Calculated properties

## grossite (Al4CaO7), gap: HSE06, wavelength: 589, thickness: 500
an independent-particle absorption spectrum (r2SCAN+rVV10, shifted to HSE06's gap) results
theoretical height of the onset of absorption above the band gap: 0.35 eV
spread of the onset of absorption between polarisations: 1.13 eV
absorption coefficient at 589 nm: 0.00 per μm
limiting solar efficiency of a film 500 nm thick: 0.0 %
refractive index at 589 nm: 1.62
birefringence at 589 nm: 0.022
experimental value: refractive index 1.64 (single crystal, approximate, 0.4% Nd), size of the birefringence 0.035 (monoclinic, single crystal, at 589 nm)